DFT results

We ran PET-MAD, by classical dynamics on MgTa2N4 (space group #63) (temperature: 1600) and found that its mean linear thermal expansion coefficient from 300 to 1600 K by molecular dynamics with a universal interatomic potential is 10.9 10⁻⁶/K.